Simulation summary

Formula & Space group & Case & Functional & Remark & Result \\
\hline
tetragonal SrAu$_{2}$ZnGa & I$\bar{4}$m2 & - & DFT (PBEsol) & - & bulk modulus B$_{0}$ 77 GPa \\
orthorhombic ordered CdS$_{0.5}$Se$_{0.5}$(010) surface & Pmmn & 11.0 Å thin film & HISS & - & valence band maximum below the vacuum level 5.76 eV \\
rhombohedral Hf$_{2}$CSb & R$\bar{3}$m & germanium on the antimony site, 1 in every 7 substituted & hybrid DFT (HSE06) & - & energy of substitution 0.00 eV \\
rhombohedral Sr$_{2}$CuO$_{2}$Br(11$\bar{2}$0) surface & R$\bar{3}$m & 6.0 Å thin film & r2SCAN+SOC & doubtful: it includes the strain energy of another functional's geometry & surface energy 0.72 J/m² \\
HgTl4S2 & P-1 & (100) surface, 11.6 Å film & hybrid DFT (HSE06) & - & computed band gap 1.76 eV \\
tetragonal FrRb$_{3}$Te$_{2}$ & P$\bar{4}$m2 & neutral rubidium vacancy (site 1 of 3), 24-atom simulation cell & DFT (PBEsol) & doubtful: the moment doesn't fit the electron count, so bands are partly filled on this k-mesh & computed widest DOS gap near the Fermi level E$_{F}$ 1.736 eV; computed electronic gap between occupied and empty levels 0.000 eV \\
MgRhPdZn & F-43m & (110) surface, 6.4 Å film & DFT (PBEsol) & - & computed band gap 0.00 eV \\
monoclinic Sr$_{2}$Ti$_{3}$O$_{8}$ & C2/m & tantalum on the titanium site (site 2 of 2), 1 in every 6 substituted & r2SCAN-L & - & total spin magnetic moment of the cell 1 μB; maximum local spin moment 0.497 μB \\
rhombohedral W$_{2}$MoSi$_{5}$C$_{8}$ & R3m & nitrogen on the carbon site (site 7 of 8), with 12.5% nitrogen & hybrid DFT (HSE06) & - & electronic density of states near the Fermi level (within about 0.4 eV) 0.291 states/eV per atom \\
SrO3 & Aea2 & (100) surface, 17.6 Å film & MACE-MPA-0+D3(BJ) (machine-learned potential) & - & surface energy 0.58 J/m² \\
HfTaIr6 & Fm-3m & - & revTPSS & - & electronic density of states near the Fermi level (within about 0.4 eV) 0.530 states/eV per atom \\
HgSe & Pmn21 & (100) surface, 7.9 Å film & hybrid DFT (HSE06) & doubtful: it includes the strain energy of another functional's geometry & surface energy -0.11 J/m² \\